First-principles data

Formula & Symmetry & Case & Theory & Electron affinity [eV] \\
\hline
CsPbBiCl6(11-20) surface & P312 & d_slab = 7.3 Å & HSE06 & 2.75 \\